crystal; symmetry; case; method; result
Ho₂ZnSb₄; P4̄m2; (112) facet; r²SCAN; workfunction 4.48 eV
Th₂Mo₂C₃; C2/m; -; Eliashberg theory (on r2SCAN's linear response, with PBEsol's spin-orbit correction); "linear specific heat coefficient γ_el (r2SCAN, incl. any SOC correction) 5.89 mJ/(mol K²); superconducting transition temperature from anisotropic Eliashberg theory in r2SCAN, including any correction for spin-orbit coupling 0.0 K; electron-phonon coupling constant 0.26; isotropic Eliashberg T_c 0.0 K; λ⟨ω²⟩ (r2SCAN, with any SOC correction) 430 meV²; α²F-weighted log-average phonon energy from r2SCAN, including any correction for SOC 26.7 meV"
ordered In₀.₇₅Ga₀.₂₅N; Cm; -; r2SCAN with independent particles and HSE06's gap; "polarization-dependent absorption edge shift 0.10 eV; electronic contribution to the relative permittivity at the independent-particle level 6.67"
CdI2-type GeI₂; P3̄m1; -; perturbation theory (r2SCAN); ε_inf specified in the AMSET settings 7.4
Al₇BN₈; Cm; -; r²SCAN; "r2SCAN phonon thermal conductivity in the a direction at room temperature from Boltzmann transport theory 51.18 W/(m·K); lattice thermal cond. κ_latt ∥ b (T = 300 K, r2SCAN, Boltzmann eq.) 47.60 W/(m·K); lattice thermal conductivity along the c axis at room temperature (BTE, r2SCAN) 47.37 W/(m·K); κ-weighted median phonon MFP (r2SCAN, BTE, 300 K) 133.2 nm; isotropic average of the lattice thermal conductivity tensor at room temperature without isotopic disorder (phonon Boltzmann equation, r2SCAN meta-GGA) 51.01 W/(m·K); four-phonon contribution to the total scattering rate of heat-carrying phonons at room temperature (BTE, r2SCAN) 3.0 %"
CrAl₇; Cmmm; -; r²SCAN; "shear modulus of elasticity 56 GPa; modulus of elasticity in tension 141 GPa"
CaZn₃Te₄; I4̄2m; -; HSE06; heat of formation -0.81 eV atom⁻¹
TiGeO₄; Cmmm; -; r2SCANh; "optical permittivity ε_opt 5.01; min. optical phonon freq. (Γ point) 128 1/cm; frequency of the highest optical mode at the Γ point (LO–TO splitting included) 846 1/cm"
NaCd₂InTe₄; I4̄2m; -; a thermal average over PBEsol's bands (fitted to HSE06's, with spin-orbit coupling); conduction-band conductivity mass m*_σ based on HSE06 band energies 0.149 m0
AgCuCdSiTe₄; I4̄; -; r²SCAN; "r2SCAN electron-phonon coupling constant λ at a doping of 0.05 holes per atom 0.19; logarithmic average phonon frequency ω_log at 0.05 holes per atom in r2SCAN 8.1 meV; r2SCAN superconducting transition temperature from anisotropic theory with 0.05 holes per atom 0.0 K; superconducting critical temperature T_c at a hole concentration of 0.05 per atom in r2SCAN 0.0 K"
Bi₆ZrO₁₂; R3̄; -; HSE06; volume 15.3 Å³ per atom
Mg₂RuSi₂; C2/m; -; isotropic Eliashberg theory in r2SCAN; r2SCAN superconducting transition temperature from isotropic Eliashberg theory 0.2 K